Calculations on PtTeS/WS2 bilayer with r²SCAN+rVV10 with HSE06 band edges yield a conduction band step from the bottom layer to the top layer of -1.41 eV. With HSE06 + spin-orbit coupling, we obtain for In0.5625Al0.0625Ga0.375As/In0.4375Al0.5625As on InP(001) a conduction band step from the first layer to the second layer of 0.575 eV, a valence band step from the second layer to the first layer of 0.261 eV, a computed band gap of the first layer of 0.691 eV and a computed band gap of the second layer of 1.53 eV.